* gas-phase dissociative ionization e⁻ + Ru(CO)4(thf) → Ru(CO)4⁺ + THF + 2 e⁻, thf: tetrahydrofuran: ωB97M-V//ωB97X-D3(BJ) (remark: not checked against measurements) Eth (thermochemical, 0 K) 7.80 eV
* the gas-phase dissociative electron attachment e⁻ + Hf(MeCp)(NMe2)3 → Hf(MeCp)(NMe2)2 + NMe2⁻: PBE0-D3(BJ)//ωB97X-D3(BJ) (remark: not checked against measurements) Eth (thermochemical, 0 K) 3.34 eV
* gas-phase ion-pair formation e⁻ + Zn(SiMe3)2 → Zn(SiMe3)⁺ + SiMe3⁻ + e⁻: PBE0-D3(BJ)//ωB97X-D3(BJ) (remark: not checked against measurements) Eth (thermochemical, 0 K) 7.80 eV
* gas-phase DEA reaction HOBr + e⁻ → OH + Br⁻: r2SCAN-D4//ωB97X-D3(BJ) (remark: not checked against measurements) Eth (thermochemical, 0 K) -1.28 eV
* electron-impact ion-pair formation from gas-phase BCl₂(OSiH₃) yielding BCl₂⁺ and SiH₃O⁻: CCSD(T)//ωB97X-D3(BJ) (remark: not checked against measurements) Eth (thermochemical, 0 K) 10.53 eV
* gas-phase dissociative ionization e⁻ + GaCl(NMe3) → Ga(NMe3) + Cl⁺ + 2 e⁻: B2GP-PLYP-D3(BJ)//ωB97X-D3(BJ) (remark: not checked against measurements) Eth (thermochemical, 0 K) 17.70 eV
* the gas-phase dissociative electron attachment e⁻ + ReH2 → ReH⁻ + H: CCSD(T)//ωB97X-D3(BJ) (remark: not checked against measurements; a ground state's spin is unsure) Eth (thermochemical, 0 K) 1.76 eV
* the gas-phase dissociative electron attachment e⁻ + GaF3(OMe2) → GaF2(OMe2) + F⁻: PBE0-D3(BJ)//ωB97X-D3(BJ) (remark: not checked against measurements) Eth (thermochemical, 0 K) 2.18 eV
* reaction WF₅(g) + e⁻ → WF₄⁻(g) + F(g): CCSD(T)//ωB97X-D3(BJ) (remark: not checked against measurements) Eth (thermochemical, 0 K) 2.49 eV
* gas-phase ion-pair formation e⁻ + Mg(NEtMe)(OH) → Mg(NEtMe)⁺ (rearranged) + OH⁻ + e⁻: B2GP-PLYP-D3(BJ)//ωB97X-D3(BJ) (remark: not checked against measurements) Eth (thermochemical, 0 K) 9.57 eV
* process TaHCl₃(g) + e⁻ → TaCl₃(g) + H⁺(g) + 2e⁻: PBE0-D3(BJ)//ωB97X-D3(BJ) (remark: not checked against measurements; a ground state's spin is unsure) Eth (thermochemical, 0 K) 16.43 eV
* dissociative electron capture by gaseous TeCl(NH₂) to form the TeCl⁻ anion and neutral NH₂: r2SCAN-D4//ωB97X-D3(BJ) (remark: not checked against measurements) Eth (thermochemical, 0 K) -0.01 eV
* electron-induced fragmentation of gas-phase NiI into I⁺, a neutral nickel atom and 2 outgoing electrons: ωB97M-V//ωB97X-D3(BJ) (remark: not checked against measurements; includes a large, rough spin-orbit shift) Eth (thermochemical, 0 K) 13.28 eV
* formation of the loosely bound complex AlCl₂(PH₃)⁻ and a free Cl atom by DEA to AlCl₃(PH₃) in the gas phase: ωB97M-V//ωB97X-D3(BJ) (remark: not checked against measurements) Eth (thermochemical, 0 K) 3.16 eV
* dissociative electron capture by gaseous HC₃N to form the NCC⁻ anion and neutral CH, parent molecule: cyanoacetylene: ωB97M-V//ωB97X-D3(BJ) (remark: not checked against measurements) Eth (thermochemical, 0 K) 6.32 eV
* gas-phase dissociative electron attachment e⁻ + c-C4H2F6 → C4H2F5 (SMILES F[C]1CC(F)(F)C1(F)F) + F⁻, parent molecule: 1,1,2,2,3,3-hexafluorocyclobutane: PBE0-D3(BJ)//ωB97X-D3(BJ) (remark: not checked against measurements) Eth (thermochemical, 0 K) 1.66 eV
* gas-phase dissociative ionization e⁻ + Nb(NtBu)F → Nb(NtBu) + F⁺ + 2 e⁻: PBE0-D3(BJ)//ωB97X-D3(BJ) (remark: not checked against measurements) Eth (thermochemical, 0 K) 23.23 eV
* formation of the loosely bound complex CF₂BrCF₂⁻ and a free F atom by DEA to C₂F₅Br in the gas phase, parent molecule: bromopentafluoroethane: CCSD(T)//ωB97X-D3(BJ) (remark: not checked against measurements) Eth (thermochemical, 0 K) 2.44 eV
* the gas-phase dissociative ionization e⁻ + LaCl2I → LaClI + Cl⁺ + 2 e⁻: CCSD(T)//ωB97X-D3(BJ) (remark: not checked against measurements) Eth (thermochemical, 0 K) 18.17 eV
* gas-phase dissociative ionization e⁻ + SiMe2(NH2) → SiMe(NH2)⁺ + CH3 + 2 e⁻: B2GP-PLYP-D3(BJ)//ωB97X-D3(BJ) (remark: not checked against measurements) Eth (thermochemical, 0 K) 9.87 eV
* gas-phase dissociative electron attachment e⁻ + AsH(vinyl) → As(vinyl) + H⁻: ωB97M-V//ωB97X-D3(BJ) (remark: not checked against measurements) Eth (thermochemical, 0 K) 2.15 eV
* the gas-phase dissociative ionization e⁻ + Zn(O2CH)2 → Zn(O2CH)⁺ + O2CH + 2 e⁻: B2GP-PLYP-D3(BJ)//ωB97X-D3(BJ) (remark: not checked against measurements) Eth (thermochemical, 0 K) 12.90 eV
* gas-phase dissociative ionization e⁻ + SiEt2Cl → SiEt2⁺ + Cl + 2 e⁻: PBE0-D3(BJ)//ωB97X-D3(BJ) (remark: not checked against measurements) Eth (thermochemical, 0 K) 11.29 eV
* gas-phase dissociative ionization e⁻ + Mg(vinyl)2 → Mg(vinyl) + C2H3⁺ + 2 e⁻: CCSD(T)//ωB97X-D3(BJ) (remark: not checked against measurements) Eth (thermochemical, 0 K) 11.74 eV